melt-quenched amorphous Hf₀.₃₆Zr₀.₃₅Al₀.₂₉O₁.₈₅₅
functional: r²SCAN+rVV10
remark: a learned potential made the glass
gravimetric density: 6.438 g/cm³
Young's modulus E: 141 GPa
mean number of nearest neighbours around a cation: 5.87
average bond length: 2.045 Å
energy of formation: -3.56 eV/atom

amorphous Zr72Ta28 oxide
functional: r²SCAN+rVV10
remark: a learned potential made the glass
gravimetric density: 6.276 g/cm³
Young's modulus E: 120 GPa
mean number of nearest neighbours around a cation: 6.38
average bond length: 2.096 Å
energy of formation: -3.46 eV/atom